Simulation summary

rock-salt polymorph of MgO, (111) film clamped to the lattice of NbN, space group R-3m, pseudocubic axes a ≤ b ≤ c, single domain at 0 K and fixed strain | LDA (remark: not checked against measurements; r2SCAN+rVV10 misses the rise in permittivity seen in real (Be,Mg)O films) | average static permittivity ⟨ε_s⟩: 12.3 | total (electronic + ionic) out-of-plane dielectric constant: 12.0 | static dielectric tensor component ε_aa: 12.3 | static κ along the b axis: 12.3 | total (ionic + electronic) dielectric constant in the c direction: 12.3
ZrO2:Sn (6.25 cat%) in the monoclinic P21/c phase, stress-free, one quasi-random Zr30Sn2O64 cell | r2SCAN+rVV10 | mean static dielectric constant at fixed strain: 19.5 | smallest principal component of the clamped static dielectric tensor: 16.0 | intermediate principal static dielectric constant (strain-clamped): 20.5 | largest principal static ε_r at constant strain: 22.2